DFT results

crystal	space group	case	functional	result	experiment
Bi2SeTe2	-	two-dimensional (2D) nanosheet, two layers, parallel, Te over Bi	PBE+D3(BJ)	lattice constant a 4.264 Å; mean distance to the nearest neighbour 3.049 Å; height between the outermost atoms 17.51 Å; spacing of the two layers' centres 10.25 Å	-
CoPtNi	P3m1	-	PET-OMat-S (machine-learned potential)	elastic constant C44 78.67 GPa; highest zone-centre vibration of the computed cell 273.7 cm⁻¹	-
WSSe	P-6m2, hexagonal	-	PBE+D3(BJ)	energy of formation -0.7 eV/atom	-
GaSe	-	sheet, two layers, turned 180°, Se over a hollow	PBEsol+D3(BJ)	ionization energy 5.4 eV	-
B1 MgSe	-	-	r²SCAN	lattice constant a 5.464 Å; density 4.206 g/cm³; mean distance to the nearest neighbour 2.732 Å; mean distance from Se to its 6 nearest neighbours 2.732 Å	a = 5.463 Å (rock-salt), density = 4.21 g/cm³ (rock salt)
ScGaN2	P4/mmm	-	PBEsol	energy of formation -1.0 eV/atom	-
Al4SbAsBi2	P-4m2	3 + 3 superlattice	PBEsol	energy of formation 0.0 eV/atom	-
Sn2Cs2IBr4Cl	P4/mmm, tetragonal	2 + 2 superlattice	r²SCAN	volume 41 Å³/atom	-